First-principles data

With SevenNet-l3i5 (machine-learned potential), we obtain for RuGaH₆ in R3̄, #148 (remark: doubtful: the cell is unstable against strain in DFT) an elastic constant C44 of 6.23 GPa, a Poisson's ratio (Hill average) of 0.164, a longitudinal speed of sound in a polycrystal of 2.389 km/s, a transverse speed of sound in a polycrystal of 1.514 km/s and an elastic Debye temperature of 234.6 K.
Calculations on C₂₄H₂₈N₂O₄ in C2/c, #15 with optB88-vdW yield a mean electron effective mass of 1.87 electron masses.
With DFT (r2SCAN), we obtain for YCuSnS₃ in P2₁/m, #11 (+3% isotropic strain within the (001) plane) an energy relative to the unstrained cell of 9.531 meV/atom and a mean in-plane stress, positive in tension of 2.182 GPa.
With rev-vdW-DF2, we obtain for SnS in P2₁/m, #11 a bulk modulus of 36 GPa. Experiment gives SnS (alpha) a bulk modulus of 36.6 GPa.